According to hybrid DFT (HSE06), a Pb substitutional on Si (Pb_Si) (5-fold site) in Cu4CaSi3 (P4/mmm) (sublattice concentration 1/12) (remark: doubtful) has a substitution energy of 0.57 eV.
At the DFT (PBEsol) level, Al substituting for Pb (site 2 of 2) in Pb3Sn2HgSe6 (P-1) (1 in 9) shows a substitution energy of -0.22 eV.
According to SevenNet-0 (machine-learned potential), Sr substituting for Ba (site 1 of 2) in Ba3Hf2InO9 (P-3m1) (1 in 6) (remark: doubtful) has a substitution energy of 0.11 eV.
According to r²SCAN+rVV10, a Sn substitutional on As (Sn_As) in scheelite-type LaAsO4 (sublattice concentration 1/4) has a substitution energy of 2.34 eV.
According to PET-OMat-S (machine-learned potential), a Bi substitutional on Ca (Bi_Ca) (9-fold site) in Cu2Mg2Ca3As4 (P-3m1) (sublattice concentration 1/9) has a substitution energy of 3.20 eV.
According to DFT (PBEsol), a W substitutional on Ti (W_Ti) in AuTi3H3 (Pm-3n) (sublattice concentration 1/12) has a substitution energy of 1.62 eV.
According to SCAN+rVV10, an In substitutional on Zn (In_Zn) in Sn2ZnCdRb4 (C2/m) (sublattice concentration 1/4) (remark: doubtful: it includes the strain energy of another functional's geometry) has a substitution energy of -0.12 eV.
According to vdW-DF3-opt1, Sb substituting for Te in Sc2GeTe (R3m) (1 in 7) (remark: doubtful: it includes the strain energy of another functional's geometry) has a substitution energy of 1.04 eV.
At the hybrid DFT (HSE06) level, a H substitutional on O (H_O) (site 4 of 5) in pseudowollastonite-type SrSiO3 (sublattice concentration 1/18) (remark: doubtful: it includes the strain energy of another functional's geometry) shows a substitution energy of 7.31 eV.
According to DFT (r2SCAN), Si substituting for Ga in Sr3Ir4Ga4 (I-42m) (1 in 12) has a substitution energy of -0.68 eV.
According to hybrid DFT (HSE06), an In substitutional on Ga (In_Ga) (site 1 of 4) in AlGa2NP2 (Cm) (sublattice concentration 1/12) (remark: doubtful: it includes the strain energy of another functional's geometry) has a substitution energy of 0.32 eV.
At the DFT (PBEsol) level, a Sn substitutional on Si (Sn_Si) (site 2 of 2) in YSi3 (I4/mmm) (sublattice concentration 1/24) shows a substitution energy of 0.64 eV.